crystal  symmetry  functional  result
C12H18Dy2N2NiO20  P-1, No. 2  r2SCAN+U+rVV10  effective density of valence states at 300 K 4.7e+20 per cm³; distance to the next valence band of its spin 0.45 eV; distance to the valence top of the other spin 0.55 eV
Mg2Mn3O8  R-3m, No. 166  r2SCAN+U  effective density of valence states at 300 K 2.5e+20 per cm³; distance to the next valence band of its spin 0.00 eV; distance to the valence top of the other spin 0.17 eV
BrGdI2  C2/m, No. 12  r2SCAN+rVV10  effective density of valence states at 300 K 3.9e+19 per cm³; distance to the next valence band of its spin 0.32 eV
Cl8Li2NaPu  P-1, No. 2  r2SCAN+rVV10  effective density of valence states at 300 K 5.3e+20 per cm³; distance to the next valence band of its spin 0.14 eV; distance to the valence top of the other spin 0.03 eV
KCeSiS4  P21/m  r2SCAN+rVV10  effective density of valence states at 300 K 8.3e+20 per cm³; distance to the next valence band of its spin 0.00 eV; distance to the valence top of the other spin 1.40 eV
Ag2AlBaF8  P-1, No. 2  r2SCAN meta-GGA  effective density of valence states at 300 K 4.4e+20 per cm³; distance to the next valence band of its spin 0.44 eV; distance to the valence top of the other spin 0.37 eV
C8H7CdFO6  P-1  r2SCAN+rVV10  effective density of valence states at 300 K 1.5e+21 per cm³; distance to the next valence band 0.16 eV
Ca9Co4O24Y3  P1, No. 1  r2SCAN+U  effective density of valence states at 300 K 3.5e+20 per cm³; distance to the next valence band of its spin 0.01 eV; distance to the valence top of the other spin 0.11 eV
Fr3OsO4  I4/mmm  r2SCAN meta-GGA  effective density of valence states at 300 K 2.2e+20 per cm³; distance to the next valence band of its spin 0.09 eV; distance to the valence top of the other spin 1.71 eV
La2MnNiO6  Fm-3m, No. 225  r2SCAN+U  effective density of valence states at 300 K 2.3e+20 per cm³; distance to the next valence band of its spin 0.00 eV; distance to the valence top of the other spin 0.75 eV
CaF6Nb  P-1, No. 2  r2SCAN meta-GGA  effective density of valence states at 300 K 2.2e+21 per cm³
Ba2GdO6Pa  Fm-3m, No. 225  r2SCAN meta-GGA  effective density of valence states at 300 K 2.1e+20 per cm³; distance to the next valence band of its spin 0.00 eV; distance to the valence top of the other spin 0.39 eV
GdAl3(BO3)4  R32  r2SCAN meta-GGA  effective density of valence states at 300 K 2.2e+21 per cm³; distance to the next valence band of its spin 0.07 eV; distance to the valence top of the other spin 0.01 eV
CeRb2S4Sc  P2/m, No. 10  r2SCAN+rVV10  effective density of valence states at 300 K 1.1e+21 per cm³; distance to the next valence band of its spin 1.94 eV; distance to the valence top of the other spin 1.98 eV
CrNa2Se4V  P2/m, No. 10  r2SCAN meta-GGA  effective density of valence states at 300 K 1.9e+20 per cm³; distance to the next valence band of its spin 0.03 eV; distance to the valence top of the other spin 0.19 eV
F5MnYb  C2/c, No. 15  r2SCAN+U  effective density of valence states at 300 K 2.3e+20 per cm³; distance to the next valence band of its spin 0.30 eV; distance to the valence top of the other spin 1.56 eV
Ni5O15Sr6  R32, No. 155  r2SCAN+U  effective density of valence states at 300 K 1.4e+21 per cm³; distance to the next valence band of its spin 0.00 eV; distance to the valence top of the other spin 0.10 eV
CaSc2VO6  P1  r2SCAN+U  effective density of valence states at 300 K 4.5e+20 per cm³; distance to the next valence band of its spin 1.43 eV; distance to the valence top of the other spin 1.46 eV
C4H10Cl2N2NiO2  P21/c  r2SCAN+rVV10  effective density of valence states at 300 K 2.9e+20 per cm³; distance to the next valence band of its spin 0.00 eV; distance to the valence top of the other spin 0.05 eV
Ni2O6SbTm  R3, No. 146  r2SCAN+U  effective density of valence states at 300 K 1.4e+21 per cm³; distance to the next valence band of its spin 0.00 eV; distance to the valence top of the other spin 0.07 eV
MnF5  Pnma  r2SCAN+U+rVV10  effective density of valence states at 300 K 1.7e+20 per cm³; distance to the next valence band of its spin 0.00 eV; distance to the valence top of the other spin 0.42 eV
Co2NaO6Te  R3, No. 146  r2SCAN+U  effective density of valence states at 300 K 9.2e+20 per cm³; distance to the next valence band of its spin 0.08 eV; distance to the valence top of the other spin 0.03 eV
Mg14ZnCrO16  Pmmm  r2SCAN+U  effective density of valence states at 300 K 6.7e+19 per cm³; distance to the next valence band of its spin 1.54 eV
F6MgMnSn  P312, No. 149  r2SCAN+U  effective density of valence states at 300 K 6.9e+19 per cm³; distance to the next valence band of its spin 0.54 eV; distance to the valence top of the other spin 0.75 eV
TlCu(SeO4)2  R-3  r2SCAN meta-GGA  effective density of valence states at 300 K 5.1e+20 per cm³; distance to the next valence band of its spin 0.46 eV; distance to the valence top of the other spin 0.06 eV
FeLi3MnO6  C2, No. 5  r2SCAN+U  effective density of valence states at 300 K 1.7e+20 per cm³; distance to the next valence band of its spin 0.06 eV; distance to the valence top of the other spin 0.25 eV
Na2PaS6Y2  C2/m, No. 12  r2SCAN+rVV10  effective density of valence states at 300 K 8.9e+20 per cm³; distance to the next valence band of its spin 2.28 eV; distance to the valence top of the other spin 2.28 eV
Tl6MnNbS8  P-43m  r2SCAN+rVV10  effective density of valence states at 300 K 9.5e+18 per cm³; distance to the next valence band of its spin 0.00 eV; distance to the valence top of the other spin 1.52 eV
O2V  C2/c, No. 15  r2SCAN+U  effective density of valence states at 300 K 1.3e+20 per cm³; distance to the next valence band of its spin 0.00 eV; distance to the valence top of the other spin 1.65 eV
C28H28CuN14  P-1, No. 2  r2SCAN+rVV10  effective density of valence states at 300 K 5.5e+20 per cm³; distance to the next valence band of its spin 0.03 eV; distance to the valence top of the other spin 0.06 eV
Fr5OsO6  C2/m  r2SCAN meta-GGA  effective density of valence states at 300 K 3.5e+20 per cm³; distance to the next valence band of its spin 1.68 eV; distance to the valence top of the other spin 1.49 eV
Mn4SnH2Si4B2O18  P-1  r2SCAN+U  effective density of valence states at 300 K 3.9e+20 per cm³; distance to the next valence band of its spin 0.00 eV; distance to the valence top of the other spin 0.09 eV